the gas-phase ion-pair formation e⁻ + SbOCl2 → SbOCl⁺ + Cl⁻ + e⁻ | CCSD(T)//ωB97X-D3(BJ) (remark: not checked against measurements) | thermodynamic threshold energy at 0 K 8.13 eV
Rh on Ti's site in amorphous Ti42C17N41, mean over sites | PBEsol on r²SCAN geometries (remark: not checked against measurements; a learned potential made the glass) | E_sub with μ_Rh and μ_Ti set to the bulk elements 3.61 eV